Calculated properties

Formula	Case	Theory	Result
an isolated pair of neutral Rh and Sb atoms	lowest electronic state found, spin-unrestricted	scalar-relativistic r2SCAN	⟨S^2⟩ at 0.8 Å separation 2.01; ⟨S^2⟩ at 0.9 Å separation 2.01; ⟨S^2⟩ at 1 Å separation 2.01; ⟨S^2⟩ at 1.1 Å separation 2.01; ⟨S^2⟩ at 1.2 Å separation 2.05; ⟨S^2⟩ at 1.3 Å separation 2.07
pair of neutral Ca and I atoms in vacuum	lowest electronic state found, spin-unrestricted	scalar-relativistic r2SCAN	⟨S^2⟩ at 1.2 Å separation 3.76; ⟨S^2⟩ at 1.3 Å separation 0.79; ⟨S^2⟩ at 1.4 Å separation 0.87; ⟨S^2⟩ at 1.5 Å separation 0.75; ⟨S^2⟩ at 1.6 Å separation 0.75; ⟨S^2⟩ at 1.8 Å separation 0.75
pair of neutral B and Na atoms in vacuum	lowest electronic state found, spin-unrestricted	scalar-relativistic r2SCAN	⟨S^2⟩ at 0.25 Å separation 2.12; ⟨S^2⟩ at 0.3 Å separation 6.00; ⟨S^2⟩ at 0.35 Å separation 2.00; ⟨S^2⟩ at 0.4 Å separation 2.00; ⟨S^2⟩ at 0.45 Å separation 2.00; ⟨S^2⟩ at 0.5 Å separation 2.00
an isolated pair of neutral N and Zn atoms	lowest electronic state found, spin-unrestricted	scalar-relativistic r2SCAN	⟨S^2⟩ at 0.4 Å separation 0.76; ⟨S^2⟩ at 0.45 Å separation 0.76; ⟨S^2⟩ at 0.5 Å separation 0.76; ⟨S^2⟩ at 0.6 Å separation 0.76; ⟨S^2⟩ at 0.7 Å separation 0.76; ⟨S^2⟩ at 0.8 Å separation 0.76
pair of neutral Ar and Ta atoms in vacuum	lowest electronic state found, spin-unrestricted	scalar-relativistic r2SCAN	⟨S^2⟩ at 2.2 Å separation 8.76; ⟨S^2⟩ at 2.4 Å separation 3.79; ⟨S^2⟩ at 2.6 Å separation 3.79; ⟨S^2⟩ at 2.8 Å separation 3.80; ⟨S^2⟩ at 3 Å separation 3.80; ⟨S^2⟩ at 3.25 Å separation 3.80
pair of neutral Li and Se atoms in vacuum	lowest electronic state found, spin-unrestricted	scalar-relativistic r2SCAN	⟨S^2⟩ at 0.1 Å separation 0.75; ⟨S^2⟩ at 0.125 Å separation 0.75; ⟨S^2⟩ at 0.15 Å separation 0.75; ⟨S^2⟩ at 0.2 Å separation 0.75; ⟨S^2⟩ at 0.25 Å separation 0.75; ⟨S^2⟩ at 0.3 Å separation 0.75
pair of neutral Mg and Ru atoms in vacuum	lowest electronic state found, spin-unrestricted	scalar-relativistic r2SCAN	⟨S^2⟩ at 0.2 Å separation 2.00; ⟨S^2⟩ at 0.25 Å separation 2.00; ⟨S^2⟩ at 0.3 Å separation 2.00; ⟨S^2⟩ at 0.35 Å separation 0.00; ⟨S^2⟩ at 0.4 Å separation 0.00; ⟨S^2⟩ at 0.45 Å separation 0.00
pair of neutral Se and Hg atoms in vacuum	lowest electronic state found, spin-unrestricted	scalar-relativistic r2SCAN	⟨S^2⟩ at 1.4 Å separation 0.00; ⟨S^2⟩ at 1.5 Å separation 0.00; ⟨S^2⟩ at 1.6 Å separation 0.00; ⟨S^2⟩ at 1.8 Å separation 0.00; ⟨S^2⟩ at 2 Å separation 0.00; ⟨S^2⟩ at 2.2 Å separation 0.00
pair of neutral Ru and W atoms in vacuum	lowest electronic state found, spin-unrestricted	scalar-relativistic r2SCAN	⟨S^2⟩ at 1.4 Å separation 2.01; ⟨S^2⟩ at 1.5 Å separation 2.01; ⟨S^2⟩ at 1.6 Å separation 2.02; ⟨S^2⟩ at 1.8 Å separation 2.10; ⟨S^2⟩ at 2 Å separation 2.18
an isolated pair of neutral Cl and Sr atoms	lowest electronic state found, spin-unrestricted	scalar-relativistic r2SCAN	⟨S^2⟩ at 1.8 Å separation 0.75; ⟨S^2⟩ at 2 Å separation 0.75; ⟨S^2⟩ at 2.2 Å separation 0.75
an isolated pair of neutral Ru and Cs atoms	lowest electronic state found, spin-unrestricted	scalar-relativistic r2SCAN	⟨S^2⟩ at 1.4 Å separation 0.75; ⟨S^2⟩ at 1.5 Å separation 0.75; ⟨S^2⟩ at 1.6 Å separation 0.75; ⟨S^2⟩ at 1.8 Å separation 0.75; ⟨S^2⟩ at 2 Å separation 0.76; ⟨S^2⟩ at 2.2 Å separation 0.79
pair of neutral Zr and Hg atoms in vacuum	lowest electronic state found, spin-unrestricted	scalar-relativistic r2SCAN	⟨S^2⟩ at 2.4 Å separation 6.01; ⟨S^2⟩ at 2.6 Å separation 6.01; ⟨S^2⟩ at 2.8 Å separation 6.01